DFT results

Nb3TaHf2C6 (P-3m1), neutral vacant Nb site (site 1 of 2), 36-atom simulation cell / DFT (r2SCAN) / density of states within about 0.4 eV of the Fermi energy: 0.259 states/eV per atom